HSE06 hybrid DFT predicts that C(Al)–O(i) in sapphire (alumina) (charge 0, spin 1/2, about C1 symmetry, nucleus: Al with 6 O at 1.82 to 2.05 Å, 1.82 Å from the atom with the most spin) (remark: this charge is never the stable one; the isotropic part lacks core polarization) has a smallest-magnitude principal component of A(²⁷Al) of -13.6 MHz, a principal ²⁷Al hyperfine coupling of second-largest magnitude of -16.1 MHz and a ²⁷Al principal hyperfine constant Aii (largest in magnitude) of -16.7 MHz.
HSE06 hybrid DFT predicts that P(Al) in wurtzite aluminum nitride (P63mc) (charge +1, spin 1/2, about Cs symmetry, nucleus: Al with 4 N at 1.88 to 1.90 Å, 5.18 Å from the atom with the most spin, mean of 2 alike) (remark: this charge is never the stable one; the isotropic part lacks core polarization) has a smallest-magnitude principal component of A(²⁷Al) of 12.0 MHz, a principal ²⁷Al hyperfine coupling of second-largest magnitude of 12.0 MHz and a ²⁷Al principal hyperfine constant Aii (largest in magnitude) of 13.7 MHz.